DFT results

1. monoclinic Al7BN8 [#8], Er_Al, ordered-alloy cell, site 4b, N coordination number 4, mean interatomic distance to these N atoms 1.90 Å: r2SCAN with HSE06 band edges (remark: the carriers may be the host's own; the host's gap may be too narrow; 4f levels left out) E(2+/0) - E_VBM 1.08 eV, E_CBM - E(2+/0) 4.00 eV
2. reaction Al(CH3)2Cl* → Al(CH3)2* + Cl* on Al-terminated θ-CuAl2(001) precovered with 3.8 (Cp) per nm², surface cell area 1.83 nm²: optB88-vdW//rev-vdW-DF2 (remark: the same calculation in rev-vdW-DF2 missed its lab check on clean surfaces' barriers; the barrier may be far too high, as the path may not begin at the reactant's lowest pose; the surface itself rearranges; the layer rearranges into a higher form than its reference, and a lower one may exist; the search may have missed a lower arrangement of the layer; only an estimate, as no saddle converged; it binds differently on the clean surface; the clean surface's cell may differ in width) transition-state destabilisation relative to the clean surface, both energies referenced to the gas (positive = less stable) 1.16 eV
3. Ti_Si substitutional defect at the (103) symmetric [010]-tilt grain boundary in C11b WSi2, solute concentration at the boundary of 1 atom/1.00 nm²: r²SCAN (remark: not checked against measurements) min E_seg vs. substitutional solute in bulk WSi2 (E_seg < 0: segregation favored) -1.67 eV
4. an extra Ti atom in hydrogenated amorphous silicon carbonitride (SiCN:H) with 39% H, charge 0, mean over cells' lowest sites: HSE06 on r2SCAN geometries (remark: not checked against measurements; the glass is a bond-switching model) formation energy with μ_Ti set to the energy of an isolated Ti atom -3.60 eV
5. aqueous conversion of [Ba(C2O4)(H2O)8] (tricapped trigonal prismatic, singlet, ligand bound by 1 carboxyl O) to [Ba(C2O4)(H2O)5] (pentagonal bipyramidal, singlet, ligand bound by 2 carboxyl O), balanced by liquid water; ligand, in any protonation state: oxalate: r2SCAN-D4/SMD//B3LYP-D4 with no outer waters (remark: not checked against measurements) standard Gibbs energy difference (products − reactants) at 25 °C -4.2 kJ mol⁻¹
6. Cu [Fm-3m], free-standing 1.14 nm thick (110) film, 9 atomic layers, with 5.5 Cl atoms/nm² adsorbed in an ordered layer on the top face: r²SCAN (remark: this method missed its lab check on elements' work functions) (Φ_top + Φ_bottom)/2 5.15 eV
7. bixbyite indium oxide, nearest-neighbor Al_In–Al_In pair, charge +1, spin 1/2, on the In site with 6 O at a mean 2.18 Å and the In site with 6 O at a mean 2.19 Å, about C1 symmetry, nucleus: In with 6 O at 2.11 to 2.34 Å, 2.34 Å from the atom with the most spin: HSE NQCC of ¹¹⁵In 214 MHz, asymmetry of the EFG tensor 0.54, Voronoi spin population of the atom -0.003 electrons, site-projected net spin of s character (PAW sphere) -0.002 electrons, site-projected net spin of p character (PAW sphere) -0.003 electrons, d contribution to the site's PAW-sphere spin magnetisation 0.001 electrons
8. anatase TiO2 (I41/amd) with a 6.25% Ce fraction on the Ti sublattice (1.8×10²¹ cm⁻³), neutral dopants in a periodic supercell, undoped r2SCAN lattice parameters, without SOC: HSE06 on r2SCAN geometries (remark: this method missed its lab check; other states lie between the host-like edges) calculated bandgap shift upon doping, measured between the host-like band edges 0.064 eV
9. amorphous gallium-zinc oxide (2:1 Ga:Zn), O atom (neighbours Ga at 1.86 Å (which has 4 O), Ga at 1.89 Å (4 O), Ga at 2.00 Å (4 O); 2.62 Å from the defect) at an O vacancy (charge +1; the missing O was bonded to 2 Ga and 1 Zn; nearest metals Ga at 1.6 Å, Zn at 1.8 Å, Ga at 3.1 Å, Zn at 3.3 Å and Ga at 3.5 Å): r²SCAN (remark: a learned potential made the glass; this form is never the stable one in HSE06) spin-up minus spin-down s-electron count in the atomic PAW sphere 0.009 electrons, spin-up minus spin-down p occupancy of the atom's PAW sphere 0.034 electrons
10. GaAlAs2 in the P-4m2 structure with 3.12% substitution of As by O (6.8×10²⁰ cm⁻³), ordered alloy, periodic neutral dopants, undoped r2SCAN lattice parameters, site sym. m, w/o SOC: r²SCAN (remark: not checked against measurements; another form is close in energy, and other methods may prefer it; the conduction band edge is ill-defined) shift on doping of the fourth-lowest level into which the conduction band edge splits (majority spin) 0.190 eV, spectral weight of the fourth-lowest level into which the conduction band edge splits (majority spin) 7 %, shift on doping of the fifth-lowest level into which the conduction band edge splits (majority spin) 0.234 eV, spectral weight of the fifth-lowest level into which the conduction band edge splits (majority spin) 9 %
11. tetragonal ruthenium dioxide (RuO2) [#136], C_i, stablest configuration, C reservoir: diamond: RPBE on rescaled r2SCAN geometries (remark: not checked against measurements; run without spin, though r2SCAN would give the crystal moments) dissolution energy neglecting zero-point vibrations 2.68 eV
12. reaction Ni(CH2CHCH2)Cp(g) + 3 H2(g) → Ni(s) + 4 C2H4(g): ωB97M(2) with measured sublimation enthalpies (remark: the same calculation in ωB97M-V missed its lab check) reaction enthalpy at 298 K 1.05 eV